Relaxed structures from a DFT study of a neutral S atom on Si's site in Cl-covered Si(110)

They can include metastable forms and reference structures, such as a clean host or a free molecule. Learned potentials proposed many of the starting structures, and made any amorphous part.

A slab (Cl12H12SSi107), relaxed in r2SCAN+rVV10 with the first 24 atoms held:
132
Lattice="11.5311 0 0 0 10.8716 0 0 0 30" pbc="T T F"
H 0 0.499 6
H 3.844 0.499 6
H 7.687 0.499 6
H 1.922 3.578 6
H 5.766 3.578 6
H 9.609 3.578 6
H 0 5.934 6
H 3.844 5.934 6
H 7.687 5.934 6
H 1.922 9.014 6
H 5.766 9.014 6
H 9.609 9.014 6
Si 0 1.359 7.217
Si 3.844 1.359 7.217
Si 7.687 1.359 7.217
Si 1.922 2.718 7.217
Si 5.766 2.718 7.217
Si 9.609 2.718 7.217
Si 0 6.795 7.217
Si 3.844 6.795 7.217
Si 7.687 6.795 7.217
Si 1.922 8.154 7.217
Si 5.766 8.154 7.217
Si 9.609 8.154 7.217
Si 0 -0.001 9.13
Si 1.922 4.077 9.133
Si 5.766 4.08 9.125
Si 9.61 4.077 9.133
Si 0 5.435 9.13
Si 3.843 5.436 9.129
Si 7.688 5.436 9.129
Si 1.921 9.512 9.133
Si 5.766 9.512 9.133
Si 9.61 9.512 9.133
Si 3.843 10.869 9.127
Si 7.688 10.869 9.127
Si 0 1.359 11.048
Si 3.843 1.358 11.043
Si 7.688 1.358 11.043
Si 5.766 2.715 11.036
Si 3.842 6.796 11.047
Si 7.689 6.796 11.047
Si 1.922 2.717 11.055
Si 9.609 2.717 11.055
Si 0 6.794 11.05
Si 1.92 8.154 11.056
Si 5.766 8.155 11.057
Si 9.611 8.154 11.056
Si 0 0.004 12.97
Si 3.841 0.001 12.964
Si 7.69 0.001 12.964
Si 1.921 4.073 12.982
Si 5.765 4.077 12.95
Si 9.61 4.073 12.982
Si 0 5.432 12.97
Si 3.842 5.434 12.962
Si 7.689 5.434 12.962
Si 1.919 9.513 12.981
Si 5.766 9.515 12.982
Si 9.612 9.513 12.981
Si 0 1.355 14.895
Si 3.84 1.363 14.879
Si 7.691 1.363 14.879
Si 1.916 2.723 14.917
Si 5.765 2.718 14.864
Si 9.615 2.723 14.917
Si 0 6.789 14.89
Si 3.84 6.796 14.879
Si 7.691 6.795 14.879
Si 1.917 8.15 14.905
Si 9.614 8.15 14.905
Si 5.765 8.151 14.906
Si 5.765 4.092 16.766
Si 3.84 5.441 16.795
Si 7.691 5.441 16.795
Si 0 5.463 16.831
Si 1.923 9.497 16.841
Si 5.765 9.508 16.836
Si 9.608 9.497 16.841
Si 0 10.858 16.809
Si 3.835 10.857 16.781
Si 7.696 10.857 16.781
Si 1.914 4.085 16.851
Si 9.617 4.085 16.851
Si 5.765 2.682 18.631
Si 0 1.345 18.723
Si 3.837 1.357 18.673
Si 7.694 1.357 18.673
Si 0 6.847 18.745
Si 3.858 6.785 18.72
Si 7.673 6.785 18.72
Si 1.914 2.711 18.779
Si 9.617 2.711 18.779
Si 1.951 8.172 18.805
Si 5.765 8.157 18.778
Si 9.58 8.172 18.805
Si 3.899 0.054 20.613
Si 7.632 0.054 20.613
Si 5.765 3.945 20.57
Si 3.879 5.359 20.582
Si 7.652 5.359 20.582
Si 0 5.452 20.619
Si 0 10.833 20.615
Si 1.911 4.105 20.699
Si 9.62 4.104 20.699
Si 5.765 9.523 20.719
Si 1.971 9.559 20.746
Si 9.559 9.559 20.746
Si 0 1.36 22.459
Si 3.944 1.503 22.45
Si 7.587 1.504 22.45
Si 3.879 6.719 22.461
Si 7.652 6.719 22.461
Si 0 6.841 22.487
Si 1.933 2.705 22.601
Si 9.598 2.706 22.601
S 5.765 2.888 22.642
Si 1.976 8.067 22.589
Si 5.765 8.065 22.581
Si 9.555 8.067 22.589
Cl 3.965 0.337 24.094
Cl 7.566 0.337 24.094
Cl 3.991 5.552 24.136
Cl 7.54 5.552 24.136
Cl 0 0.251 24.178
Cl 0 5.794 24.246
Cl 1.876 3.212 24.581
Cl 9.655 3.212 24.581
Cl 2.049 8.647 24.561
Cl 5.765 8.609 24.563
Cl 9.482 8.647 24.561
Cl 5.766 2.804 25.284

A slab (Cl12H12SSi107), relaxed in r2SCAN+rVV10 with the first 24 atoms held:
132
Lattice="11.5311 0 0 0 10.8716 0 0 0 30" pbc="T T F"
H 0 0.499 6
H 3.844 0.499 6
H 7.687 0.499 6
H 1.922 3.578 6
H 5.766 3.578 6
H 9.609 3.578 6
H 0 5.934 6
H 3.844 5.934 6
H 7.687 5.934 6
H 1.922 9.014 6
H 5.766 9.014 6
H 9.609 9.014 6
Si 0 1.359 7.217
Si 3.844 1.359 7.217
Si 7.687 1.359 7.217
Si 1.922 2.718 7.217
Si 5.766 2.718 7.217
Si 9.609 2.718 7.217
Si 0 6.795 7.217
Si 3.844 6.795 7.217
Si 7.687 6.795 7.217
Si 1.922 8.154 7.217
Si 5.766 8.154 7.217
Si 9.609 8.154 7.217
Si 0 0 9.132
Si 1.922 4.078 9.128
Si 5.766 4.078 9.129
Si 9.609 4.078 9.128
Si 0 5.435 9.131
Si 3.844 5.436 9.134
Si 7.687 5.436 9.134
Si 1.922 9.514 9.127
Si 5.765 9.513 9.13
Si 9.609 9.514 9.127
Si 3.844 10.87 9.13
Si 7.687 10.87 9.13
Si 1.923 2.716 11.044
Si 5.766 2.718 11.047
Si 9.608 2.716 11.044
Si 0 6.796 11.049
Si 1.922 8.154 11.044
Si 5.765 8.154 11.049
Si 9.609 8.154 11.044
Si 0 1.359 11.054
Si 3.845 1.358 11.05
Si 7.686 1.358 11.05
Si 3.844 6.797 11.056
Si 7.687 6.797 11.056
Si 0 0.001 12.98
Si 3.845 0 12.973
Si 7.686 0 12.973
Si 1.924 4.078 12.96
Si 5.765 4.08 12.965
Si 9.607 4.078 12.96
Si 0 5.432 12.969
Si 3.844 5.439 12.982
Si 7.687 5.439 12.981
Si 1.922 9.512 12.963
Si 5.765 9.511 12.971
Si 9.609 9.512 12.963
Si 0 1.367 14.903
Si 3.843 1.362 14.895
Si 7.688 1.361 14.894
Si 1.923 2.721 14.877
Si 5.765 2.717 14.884
Si 9.608 2.721 14.876
Si 0 6.786 14.893
Si 3.845 6.794 14.913
Si 7.686 6.795 14.912
Si 1.918 8.146 14.874
Si 9.614 8.145 14.873
Si 5.765 8.155 14.897
Si 0 0.004 16.827
Si 1.921 4.08 16.791
Si 5.766 4.09 16.792
Si 9.61 4.08 16.79
Si 0 5.438 16.828
Si 7.688 5.441 16.849
Si 1.914 9.512 16.779
Si 5.765 9.516 16.815
Si 9.617 9.51 16.778
Si 3.835 10.87 16.812
Si 7.696 10.868 16.811
Si 3.844 5.442 16.851
Si 5.769 2.604 18.596
Si 7.714 1.347 18.742
Si 3.82 1.351 18.744
Si 1.912 2.722 18.701
Si 9.62 2.721 18.699
Si 5.764 8.136 18.722
Si 1.92 8.155 18.693
Si 9.609 8.153 18.693
Si 0.001 1.362 18.763
Si 0 6.81 18.753
Si 3.833 6.8 18.788
Si 7.695 6.799 18.786
S 5.771 4.119 20.392
Si 1.877 4.128 20.565
Si 9.652 4.126 20.563
Si 1.917 9.528 20.578
Si 5.765 9.517 20.616
Si 9.614 9.527 20.578
Si 3.68 5.509 20.741
Si 7.841 5.5 20.736
Si 11.53 5.484 20.696
Si 3.843 10.847 20.654
Si 7.688 10.846 20.655
Si 0 10.864 20.697
Si 5.767 2.788 22.181
Si 3.839 1.513 22.414
Si 7.693 1.511 22.417
Si 1.887 2.751 22.408
Si 9.643 2.751 22.406
Si 1.922 8.188 22.465
Si 5.764 8.154 22.506
Si 9.605 8.183 22.462
Si -0.001 1.424 22.577
Si -0.001 6.891 22.598
Si 3.826 6.881 22.631
Si 7.699 6.876 22.627
Cl 5.765 4.107 23.731
Cl 9.586 3.821 24.148
Cl 1.944 3.818 24.151
Cl 9.591 9.348 24.156
Cl 1.931 9.353 24.16
Cl 5.767 9.205 24.262
Cl 4.012 1.021 24.405
Cl 7.522 1.022 24.408
Cl 11.526 0.956 24.583
Cl 0 6.345 24.586
Cl 3.776 6.367 24.628
Cl 7.753 6.367 24.625

A slab (Cl12H12SSi107), relaxed in r2SCAN+rVV10 with the first 24 atoms held:
132
Lattice="11.5311 0 0 0 10.8716 0 0 0 30" pbc="T T F"
H 0 0.499 6
H 3.844 0.499 6
H 7.687 0.499 6
H 1.922 3.578 6
H 5.766 3.578 6
H 9.609 3.578 6
H 0 5.934 6
H 3.844 5.934 6
H 7.687 5.934 6
H 1.922 9.014 6
H 5.766 9.014 6
H 9.609 9.014 6
Si 0 1.359 7.217
Si 3.844 1.359 7.217
Si 7.687 1.359 7.217
Si 1.922 2.718 7.217
Si 5.766 2.718 7.217
Si 9.609 2.718 7.217
Si 0 6.795 7.217
Si 3.844 6.795 7.217
Si 7.687 6.795 7.217
Si 1.922 8.154 7.217
Si 5.766 8.154 7.217
Si 9.609 8.154 7.217
Si 0 0 9.13
Si 1.922 4.077 9.133
Si 5.766 4.081 9.12
Si 9.609 4.077 9.133
Si 0 5.435 9.13
Si 3.843 5.436 9.129
Si 7.689 5.436 9.129
Si 1.92 9.512 9.133
Si 5.766 9.512 9.134
Si 9.611 9.512 9.133
Si 3.842 10.869 9.13
Si 7.689 10.869 9.13
Si 0 1.36 11.049
Si 3.842 1.358 11.047
Si 7.689 1.358 11.047
Si 5.766 2.715 11.027
Si 3.842 6.796 11.047
Si 7.689 6.796 11.047
Si 1.921 2.719 11.055
Si 9.61 2.719 11.055
Si 0 6.793 11.05
Si 1.92 8.154 11.056
Si 5.766 8.154 11.058
Si 9.611 8.154 11.056
Si 5.766 4.078 12.934
Si 0 0.004 12.97
Si 3.841 -0.001 12.969
Si 7.69 -0.001 12.969
Si 1.919 4.073 12.983
Si 9.613 4.073 12.983
Si 0 5.438 12.975
Si 3.841 5.434 12.963
Si 7.691 5.434 12.963
Si 1.918 9.514 12.98
Si 5.766 9.514 12.984
Si 9.613 9.514 12.98
Si 5.766 2.707 14.833
Si 0 1.345 14.903
Si 3.839 1.357 14.89
Si 7.692 1.357 14.889
Si 1.916 2.717 14.914
Si 9.615 2.717 14.914
Si 0 6.799 14.895
Si 3.837 6.802 14.876
Si 7.694 6.802 14.876
Si 1.921 8.162 14.91
Si 5.766 8.153 14.911
Si 9.61 8.162 14.91
Si 5.766 4.116 16.696
Si 3.852 0.002 16.816
Si 7.679 0.002 16.816
Si 1.912 4.073 16.846
Si 9.619 4.073 16.846
Si 3.83 5.442 16.786
Si 7.701 5.442 16.787
Si 0 5.454 16.824
Si 5.766 9.505 16.845
Si 0 10.846 16.822
Si 1.936 9.499 16.857
Si 9.595 9.499 16.857
Si 5.766 2.733 18.549
Si 0 1.32 18.74
Si 3.853 1.365 18.734
Si 7.678 1.365 18.734
Si 0 6.82 18.744
Si 3.866 6.783 18.717
Si 7.665 6.783 18.718
Si 1.914 2.688 18.764
Si 9.617 2.688 18.764
Si 1.947 8.157 18.815
Si 5.766 8.166 18.798
Si 9.584 8.157 18.815
S 5.765 4.012 20.417
Si 3.876 5.347 20.574
Si 7.654 5.347 20.575
Si 0 5.388 20.593
Si 0 10.804 20.634
Si 3.903 0.092 20.709
Si 7.628 0.091 20.709
Si 1.928 4.012 20.716
Si 9.603 4.012 20.716
Si 5.766 9.542 20.731
Si 1.992 9.561 20.732
Si 9.54 9.561 20.733
Si 0 6.788 22.432
Si 0 1.329 22.482
Si 3.911 6.678 22.49
Si 7.62 6.678 22.49
Si 1.971 8.021 22.525
Si 9.56 8.021 22.526
Si 4.037 1.532 22.579
Si 7.495 1.532 22.578
Si 1.958 2.585 22.605
Si 9.574 2.585 22.605
Si 5.765 8.067 22.584
Si 5.766 3.128 23.139
Cl 0 0.224 24.208
Cl 3.822 0.253 24.179
Cl 7.709 0.252 24.178
Cl 0 5.755 24.194
Cl 3.89 5.686 24.274
Cl 7.641 5.687 24.276
Cl 1.993 8.568 24.506
Cl 9.539 8.568 24.506
Cl 1.874 3.214 24.564
Cl 9.656 3.214 24.564
Cl 5.765 8.619 24.558
Cl 5.767 2.851 25.228

A slab (Cl12H12SSi107), relaxed in r2SCAN+rVV10 with the first 24 atoms held:
132
Lattice="11.5311 0 0 0 10.8716 0 0 0 30" pbc="T T F"
H 0 0.499 6
H 3.844 0.499 6
H 7.687 0.499 6
H 1.922 3.578 6
H 5.766 3.578 6
H 9.609 3.578 6
H 0 5.934 6
H 3.844 5.934 6
H 7.687 5.934 6
H 1.922 9.014 6
H 5.766 9.014 6
H 9.609 9.014 6
Si 0 1.359 7.217
Si 3.844 1.359 7.217
Si 7.687 1.359 7.217
Si 1.922 2.718 7.217
Si 5.766 2.718 7.217
Si 9.609 2.718 7.217
Si 0 6.795 7.217
Si 3.844 6.795 7.217
Si 7.687 6.795 7.217
Si 1.922 8.154 7.217
Si 5.766 8.154 7.217
Si 9.609 8.154 7.217
Si 0 0 9.131
Si 1.921 4.077 9.134
Si 5.766 4.082 9.118
Si 9.61 4.076 9.134
Si 0 5.435 9.13
Si 3.842 5.437 9.132
Si 7.689 5.437 9.132
Si 1.92 9.512 9.133
Si 5.766 9.513 9.133
Si 9.611 9.512 9.133
Si 3.842 10.869 9.126
Si 7.689 10.869 9.126
Si 3.842 1.36 11.04
Si 7.689 1.36 11.04
Si 5.766 2.716 11.023
Si 0 6.794 11.048
Si 0 1.356 11.055
Si 1.92 2.718 11.058
Si 9.611 2.718 11.058
Si 3.842 6.798 11.052
Si 7.689 6.798 11.052
Si 1.919 8.154 11.056
Si 5.766 8.155 11.057
Si 9.612 8.154 11.056
Si 5.766 4.085 12.929
Si 1.92 4.08 12.982
Si 9.611 4.08 12.982
Si 0 5.443 12.972
Si 3.842 5.44 12.973
Si 7.689 5.44 12.973
Si 1.922 9.506 12.986
Si 5.766 9.515 12.983
Si 9.609 9.506 12.986
Si 0 10.87 12.98
Si 3.838 10.869 12.956
Si 7.693 10.869 12.956
Si 5.766 2.697 14.813
Si 0 1.362 14.899
Si 3.832 1.363 14.866
Si 7.699 1.363 14.866
Si 1.916 2.732 14.915
Si 9.615 2.732 14.915
Si 0 6.807 14.89
Si 3.856 6.785 14.907
Si 7.674 6.785 14.906
Si 1.929 8.155 14.923
Si 5.765 8.158 14.913
Si 9.602 8.155 14.923
Si 5.766 4.064 16.68
Si 0 0.014 16.825
Si 3.849 0.002 16.778
Si 7.682 0.002 16.778
Si 1.913 4.105 16.843
Si 9.618 4.105 16.843
Si 3.85 5.435 16.841
Si 7.681 5.435 16.841
Si 0 5.482 16.825
Si 5.765 9.512 16.842
Si 1.925 9.519 16.859
Si 9.606 9.519 16.859
S 5.765 2.66 18.518
Si 0 1.395 18.73
Si 3.836 1.365 18.667
Si 7.695 1.365 18.667
Si 0 6.86 18.736
Si 1.94 2.782 18.79
Si 9.591 2.782 18.79
Si 3.865 6.796 18.766
Si 7.666 6.796 18.766
Si 1.952 8.181 18.811
Si 5.766 8.177 18.791
Si 9.579 8.181 18.811
Si 0 0.014 20.613
Si 3.906 0.099 20.642
Si 7.625 0.099 20.642
Si 0 5.47 20.606
Si 1.933 4.155 20.722
Si 9.598 4.154 20.722
Si 3.886 5.438 20.673
Si 7.645 5.437 20.673
Si 1.964 9.608 20.719
Si 5.765 9.566 20.718
Si 9.567 9.608 20.719
Si 5.765 4.143 21.037
Si 0 6.889 22.442
Si 0 1.415 22.462
Si 3.902 1.488 22.517
Si 7.629 1.488 22.517
Si 3.841 6.858 22.497
Si 7.69 6.857 22.497
Si 1.927 2.705 22.577
Si 9.604 2.704 22.577
Si 5.766 8.146 22.602
Si 1.935 8.17 22.616
Si 9.596 8.17 22.616
Si 5.766 2.831 22.891
Cl 3.751 0.301 24.184
Cl 7.779 0.301 24.184
Cl 0 0.351 24.207
Cl 0 5.789 24.168
Cl 3.878 5.78 24.24
Cl 7.653 5.78 24.24
Cl 1.906 3.278 24.553
Cl 9.625 3.278 24.553
Cl 1.868 8.675 24.611
Cl 5.765 8.734 24.57
Cl 9.663 8.675 24.611
Cl 5.766 3.132 24.943

A slab (Cl12H12SSi107), relaxed in r2SCAN+rVV10 with the first 24 atoms held:
132
Lattice="11.5311 0 0 0 10.8716 0 0 0 30" pbc="T T F"
H 0 0.499 6
H 3.844 0.499 6
H 7.687 0.499 6
H 1.922 3.578 6
H 5.766 3.578 6
H 9.609 3.578 6
H 0 5.934 6
H 3.844 5.934 6
H 7.687 5.934 6
H 1.922 9.014 6
H 5.766 9.014 6
H 9.609 9.014 6
Si 0 1.359 7.217
Si 3.844 1.359 7.217
Si 7.687 1.359 7.217
Si 1.922 2.718 7.217
Si 5.766 2.718 7.217
Si 9.609 2.718 7.217
Si 0 6.795 7.217
Si 3.844 6.795 7.217
Si 7.687 6.795 7.217
Si 1.922 8.154 7.217
Si 5.766 8.154 7.217
Si 9.609 8.154 7.217
Si 0 -0.001 9.13
Si 3.844 0 9.132
Si 7.687 0 9.132
Si 1.923 4.077 9.13
Si 5.766 4.077 9.129
Si 9.609 4.077 9.13
Si 0 5.433 9.128
Si 3.844 5.434 9.129
Si 7.687 5.434 9.129
Si 1.922 9.513 9.131
Si 5.766 9.514 9.13
Si 9.609 9.513 9.131
Si 0 1.359 11.05
Si 1.922 2.716 11.047
Si 9.609 2.716 11.047
Si 0 6.79 11.047
Si 3.843 6.796 11.046
Si 7.688 6.796 11.046
Si 1.92 8.15 11.048
Si 9.612 8.15 11.048
Si 3.844 1.359 11.053
Si 7.687 1.359 11.053
Si 5.766 2.716 11.053
Si 5.766 8.154 11.051
Si 3.843 -0.001 12.972
Si 7.689 -0.001 12.972
Si 1.922 4.071 12.97
Si 5.766 4.085 12.966
Si 9.609 4.071 12.97
Si 0 5.43 12.968
Si 3.843 5.436 12.964
Si 7.688 5.436 12.964
Si 1.92 9.505 12.97
Si 5.766 9.515 12.971
Si 9.612 9.505 12.97
Si 0 10.865 12.966
Si 5.765 2.647 14.798
Si 0 1.346 14.89
Si 3.833 1.351 14.898
Si 7.698 1.351 14.898
Si 1.917 2.708 14.89
Si 9.613 2.708 14.891
Si 0 6.782 14.892
Si 3.852 6.789 14.883
Si 7.68 6.79 14.882
Si 1.922 8.139 14.893
Si 9.609 8.14 14.892
Si 5.766 8.152 14.887
Si 1.923 4.057 16.812
S 5.765 4.067 16.813
Si 9.609 4.057 16.812
Si 0 5.426 16.813
Si 3.762 5.489 16.813
Si 7.772 5.491 16.813
Si 1.923 9.498 16.813
Si 5.766 9.507 16.813
Si 9.608 9.498 16.813
Si 0 10.858 16.812
Si 3.84 10.862 16.812
Si 7.691 10.863 16.812
Si 0 1.349 18.732
Si 3.836 1.356 18.723
Si 7.695 1.356 18.723
Si 1.918 2.703 18.731
Si 9.613 2.703 18.731
Si 0 6.787 18.732
Si 3.853 6.794 18.743
Si 7.679 6.795 18.743
Si 1.922 8.136 18.73
Si 5.766 8.149 18.738
Si 9.609 8.136 18.731
Si 5.765 2.652 18.824
Si 1.921 4.087 20.632
Si 5.766 4.108 20.638
Si 9.61 4.087 20.632
Si 0 5.415 20.637
Si 3.841 5.421 20.645
Si 7.691 5.421 20.645
Si 1.921 9.519 20.635
Si 5.766 9.53 20.637
Si 9.611 9.52 20.636
Si 0 10.846 20.637
Si 3.843 10.854 20.629
Si 7.688 10.855 20.629
Si 0 1.387 22.496
Si 3.846 1.394 22.486
Si 7.686 1.394 22.486
Si 1.921 2.682 22.494
Si 5.766 2.69 22.492
Si 9.61 2.682 22.494
Si 0 6.819 22.504
Si 3.843 6.827 22.508
Si 7.689 6.826 22.508
Si 1.919 8.119 22.502
Si 5.766 8.121 22.501
Si 9.612 8.119 22.502
Cl 0 0.596 24.385
Cl 3.847 0.587 24.368
Cl 7.685 0.587 24.368
Cl 1.926 3.484 24.377
Cl 5.765 3.475 24.388
Cl 9.606 3.484 24.377
Cl 0 6.026 24.392
Cl 3.848 6.029 24.393
Cl 7.684 6.029 24.393
Cl 1.918 8.918 24.387
Cl 5.766 8.915 24.39
Cl 9.613 8.918 24.388

A slab (Cl12H12SSi107), relaxed in r2SCAN+rVV10 with the first 24 atoms held:
132
Lattice="11.5311 0 0 0 10.8716 0 0 0 30" pbc="T T F"
H 0 0.499 6
H 3.844 0.499 6
H 7.687 0.499 6
H 1.922 3.578 6
H 5.766 3.578 6
H 9.609 3.578 6
H 0 5.934 6
H 3.844 5.934 6
H 7.687 5.934 6
H 1.922 9.014 6
H 5.766 9.014 6
H 9.609 9.014 6
Si 0 1.359 7.217
Si 3.844 1.359 7.217
Si 7.687 1.359 7.217
Si 1.922 2.718 7.217
Si 5.766 2.718 7.217
Si 9.609 2.718 7.217
Si 0 6.795 7.217
Si 3.844 6.795 7.217
Si 7.687 6.795 7.217
Si 1.922 8.154 7.217
Si 5.766 8.154 7.217
Si 9.609 8.154 7.217
Si 1.921 4.077 9.133
Si 5.765 4.078 9.126
Si 9.61 4.077 9.133
Si 0 5.436 9.131
Si 3.843 5.433 9.125
Si 7.688 5.433 9.125
Si 1.921 9.512 9.133
Si 5.766 9.513 9.132
Si 9.61 9.512 9.133
Si 0 10.87 9.128
Si 3.843 10.87 9.131
Si 7.688 10.87 9.131
Si 0 1.355 11.047
Si 5.765 2.712 11.042
Si 3.841 6.797 11.038
Si 7.69 6.797 11.038
Si 3.843 1.357 11.051
Si 7.688 1.357 11.052
Si 1.921 2.713 11.051
Si 9.61 2.713 11.051
Si 0 6.793 11.052
Si 1.921 8.155 11.056
Si 5.765 8.153 11.054
Si 9.61 8.155 11.056
Si 5.766 4.089 12.947
Si 3.837 5.431 12.948
Si 7.694 5.431 12.948
Si 3.851 0.005 12.978
Si 7.68 0.005 12.978
Si 1.92 4.063 12.979
Si 9.611 4.063 12.979
Si 0 5.426 12.968
Si 1.923 9.509 12.985
Si 5.765 9.512 12.979
Si 9.607 9.509 12.986
Si 0 10.862 12.962
Si 5.766 2.697 14.811
Si 0 1.328 14.889
Si 3.844 1.356 14.91
Si 7.687 1.356 14.91
Si 1.916 2.694 14.903
Si 9.615 2.695 14.903
Si 0 6.772 14.893
Si 3.848 6.79 14.857
Si 7.683 6.79 14.857
Si 1.919 8.137 14.908
Si 5.765 8.148 14.897
Si 9.612 8.137 14.908
Si 1.935 4.028 16.839
Si 9.596 4.028 16.839
S 5.766 4.095 16.752
Si -0.001 5.404 16.807
Si 3.801 5.457 16.76
Si 7.73 5.457 16.76
Si 1.93 9.479 16.845
Si 5.765 9.487 16.839
Si 9.601 9.479 16.845
Si 0 10.832 16.803
Si 3.846 10.851 16.814
Si 7.685 10.851 16.814
Si 0 1.317 18.712
Si 3.834 1.308 18.741
Si 7.697 1.308 18.741
Si 3.869 6.743 18.711
Si 7.662 6.743 18.71
Si 0 6.756 18.718
Si 1.923 2.666 18.772
Si 9.608 2.666 18.772
Si 1.932 8.093 18.766
Si 5.765 8.12 18.771
Si 9.599 8.094 18.767
Si 5.766 2.543 19.009
Si 0 5.368 20.602
Si 3.847 5.364 20.596
Si 7.684 5.364 20.596
Si 0 10.782 20.584
Si 3.831 10.795 20.612
Si 7.7 10.795 20.612
Si 1.921 4.039 20.696
Si 9.61 4.039 20.696
Si 1.919 9.45 20.713
Si 9.611 9.45 20.713
Si 5.765 9.487 20.698
Si 5.765 4.045 20.768
Si 0 1.303 22.437
Si 3.852 1.321 22.461
Si 7.679 1.321 22.461
Si 0 6.73 22.481
Si 3.843 6.749 22.453
Si 7.687 6.749 22.453
Si 1.921 2.598 22.562
Si 5.765 2.623 22.641
Si 9.61 2.598 22.562
Si 1.915 8.025 22.591
Si 5.765 8.043 22.562
Si 9.616 8.025 22.592
Cl 0 0.225 24.176
Cl 3.816 0.239 24.199
Cl 7.715 0.239 24.199
Cl 3.879 5.65 24.179
Cl 7.652 5.649 24.179
Cl 0 5.677 24.233
Cl 1.909 3.156 24.542
Cl 9.622 3.157 24.542
Cl 5.765 8.603 24.542
Cl 1.926 8.577 24.573
Cl 9.604 8.576 24.573
Cl 5.765 3.097 24.652

A slab (Cl12H12SSi107), relaxed in r2SCAN+rVV10 with the first 24 atoms held:
132
Lattice="11.5311 0 0 0 10.8716 0 0 0 30" pbc="T T F"
H 0 0.499 6
H 3.844 0.499 6
H 7.687 0.499 6
H 1.922 3.578 6
H 5.766 3.578 6
H 9.609 3.578 6
H 0 5.934 6
H 3.844 5.934 6
H 7.687 5.934 6
H 1.922 9.014 6
H 5.766 9.014 6
H 9.609 9.014 6
Si 0 1.359 7.217
Si 3.844 1.359 7.217
Si 7.687 1.359 7.217
Si 1.922 2.718 7.217
Si 5.766 2.718 7.217
Si 9.609 2.718 7.217
Si 0 6.795 7.217
Si 3.844 6.795 7.217
Si 7.687 6.795 7.217
Si 1.922 8.154 7.217
Si 5.766 8.154 7.217
Si 9.609 8.154 7.217
Si 3.844 0.001 9.131
Si 7.687 0.001 9.131
Si 1.921 4.073 9.131
Si 5.766 4.085 9.13
Si 9.61 4.073 9.131
Si 0 5.431 9.128
Si 3.843 5.433 9.126
Si 7.688 5.433 9.127
Si 1.92 9.51 9.13
Si 5.766 9.517 9.13
Si 9.611 9.51 9.13
Si 0 10.867 9.126
Si 0 1.348 11.048
Si 5.765 2.649 10.969
Si 1.917 2.709 11.049
Si 9.614 2.709 11.049
Si 0 6.784 11.048
Si 3.852 6.793 11.039
Si 7.68 6.793 11.038
Si 1.922 8.142 11.048
Si 9.61 8.142 11.048
Si 5.766 8.154 11.044
Si 3.833 1.351 11.056
Si 7.698 1.352 11.056
Si 1.921 4.059 12.97
S 5.765 4.067 12.963
Si 9.61 4.059 12.97
Si 0 5.428 12.969
Si 3.755 5.496 12.97
Si 7.779 5.498 12.971
Si 1.922 9.497 12.97
Si 5.766 9.508 12.969
Si 9.609 9.497 12.97
Si 0 10.86 12.97
Si 3.838 10.862 12.969
Si 7.694 10.862 12.969
Si 0 1.347 14.892
Si 3.832 1.352 14.881
Si 7.699 1.352 14.881
Si 1.917 2.709 14.891
Si 9.614 2.709 14.891
Si 0 6.783 14.891
Si 3.851 6.793 14.901
Si 7.681 6.794 14.901
Si 1.921 8.141 14.891
Si 9.611 8.142 14.891
Si 5.766 8.154 14.896
Si 5.765 2.647 14.975
Si 3.843 0.001 16.808
Si 7.689 0.001 16.807
Si 1.922 4.073 16.811
Si 5.766 4.087 16.808
Si 9.609 4.073 16.811
Si 0 5.431 16.814
Si 3.843 5.437 16.817
Si 7.689 5.437 16.817
Si 1.92 9.508 16.813
Si 5.766 9.518 16.81
Si 9.612 9.509 16.813
Si 0.001 10.868 16.816
Si 0.001 1.366 18.73
Si 3.844 1.366 18.723
Si 7.688 1.366 18.723
Si 1.923 2.714 18.731
Si 5.766 2.714 18.721
Si 9.609 2.714 18.731
Si 0 6.796 18.732
Si 3.844 6.802 18.733
Si 7.688 6.802 18.733
Si 1.92 8.148 18.732
Si 9.612 8.148 18.732
Si 5.766 8.152 18.728
Si 1.923 4.095 20.633
Si 5.766 4.094 20.633
Si 9.609 4.095 20.633
Si 0 5.42 20.635
Si 3.845 5.422 20.635
Si 7.687 5.422 20.635
Si 1.923 9.531 20.633
Si 5.766 9.531 20.632
Si 9.609 9.531 20.633
Si 0 10.858 20.633
Si 3.845 10.859 20.627
Si 7.687 10.859 20.627
Si 0.001 1.393 22.495
Si 3.845 1.394 22.491
Si 7.687 1.394 22.49
Si 1.923 2.687 22.494
Si 5.766 2.69 22.496
Si 9.609 2.687 22.494
Si 0.001 6.828 22.496
Si 3.845 6.83 22.496
Si 7.687 6.829 22.496
Si 1.923 8.124 22.496
Si 5.766 8.125 22.496
Si 9.61 8.124 22.496
Cl 0.001 0.594 24.38
Cl 3.844 0.588 24.373
Cl 7.688 0.588 24.373
Cl 1.925 3.484 24.38
Cl 5.766 3.479 24.386
Cl 9.607 3.484 24.38
Cl 0 6.028 24.38
Cl 3.847 6.029 24.38
Cl 7.686 6.029 24.38
Cl 1.92 8.918 24.384
Cl 5.766 8.918 24.385
Cl 9.613 8.918 24.384
